aqueous cleavage of the Si-C bond of SiF3-CH2Cl (a cluster model of a low-k film, as made or after a plasma) by F⁻, 3 added explicit waters, c(etchant) = 1 mol/L, along the associative path; ωB97M-V/SMD//B3LYP-D4 (remark: this method missed its lab check); Eel(INT1, adduct) − Eel(separated reactants) -94.6 kJ mol⁻¹; ΔE‡_elec (separated reactants → TS2, Si–O bond formation) -77.9 kJ mol⁻¹; Eel(INT2, adduct) − Eel(separated reactants) -96.9 kJ mol⁻¹; electronic energy change from the separated reactants to the third transition state, in which the Si–C bond is cleaved and H is transferred 19.0 kJ mol⁻¹; electronic energy of the post-reaction complex with respect to the separated reactants -198.0 kJ mol⁻¹